Simulation summary

r2SCAN+rVV10 predicts that C13H15AlN2 [P-1, No. 2] has an electron effective mass at 15° from the c axis of 2.5 m_0, an effective electron mass along a direction 2° from [010] of 12 m_0 and an electron effective mass m* along a direction tilted 2° from the reciprocal axis a* of 15 m_0.